Computed values

formula	system	theory	remark	ΔE_r (each adsorbed species calculated separately) [eV]
surface dissociation step O2(ad) → 2 O(ad) on ruthenium(10-15) with a pre-existing oxygen coverage of 8.9 atoms per nm²	surface cell area 1.35 nm²	optB88-vdW//rev-vdW-DF2	not checked against measurements; the layer rearranges into a higher form than its reference, and a lower one may exist; the search may have missed a lower arrangement of the layer	-1.96